## Ti2Hf3C5 [C2/m, #12]
optB86b-vdW results
average DOS within approximately ±0.4 eV of the Fermi level: 0.157 states/eV per atom

## Al4Cu3Ru [P4/mmm, #123], In on the Al site, 1/16 substitution
r2SCAN meta-GGA results
average DOS within approximately ±0.4 eV of the Fermi level: 0.329 states/eV per atom

## TiZrHf4N6 [P3, #143], neutral interstitial N, 36 atoms/cell
DFT (PBEsol) results
average DOS within approximately ±0.4 eV of the Fermi level: 0.259 states/eV per atom

## Zn15Cu [P-6m2, #187]
DFT (PBEsol) results
average DOS within approximately ±0.4 eV of the Fermi level: 0.207 states/eV per atom

## Zn5Au2Pd [C2/m, #12], In on the Pd site, 1/4 substitution
HISS results
average DOS within approximately ±0.4 eV of the Fermi level: 0.189 states/eV per atom

## L12 TiCo3 [Pm-3m], Ge substituting for Ti, 12.5% Ge
r2SCAN meta-GGA results
remark: doubtful
average DOS within approximately ±0.4 eV of the Fermi level: 0.827 states/eV per atom
spin polarization near EF: -73.63 %
M_tot per cell: 23.63 μB
largest local magnetic moment (spin contribution): 1.327 μB

## PdBi2 [Pa-3, #205], neutral missing Bi atom, 24 atoms/cell
DFT (PBEsol) results
average DOS within approximately ±0.4 eV of the Fermi level: 0.512 states/eV per atom

## Mg9Si5 [P6_3/m, #176], Bi on the Si site (site 3 of 3), 1/10 substitution
HSE06 hybrid DFT results
average DOS within approximately ±0.4 eV of the Fermi level: 0.198 states/eV per atom

## Co5Ag3 [P1], Cd substituting for Ag (next to 6 Ag and 6 Co), 1 in 12
optPBE-vdW results
average DOS within approximately ±0.4 eV of the Fermi level: 1.111 states/eV per atom
spin polarization near EF: -71.49 %
M_tot per cell: 32.41 μB
largest local magnetic moment (spin contribution): 1.681 μB

## MgAgAs-type PdErSb, Co on the Pd site, 1/8 substitution
DFT (PBEsol) results
average DOS within approximately ±0.4 eV of the Fermi level: 1.921 states/eV per atom
spin polarization near EF: -83.56 %
M_tot per cell: 23.09 μB
largest local magnetic moment (spin contribution): 2.640 μB

## Ni3C [R-3c, #167], Ta on the Ni site, dopant: Ta, 4.17%
r2SCAN+SOC results
average DOS within approximately ±0.4 eV of the Fermi level: 0.562 states/eV per atom

## NbZrSe2Te2 [P2/m, #10], neutral missing Te atom, 24 atoms/cell
DFT-LDA results
average DOS within approximately ±0.4 eV of the Fermi level: 0.554 states/eV per atom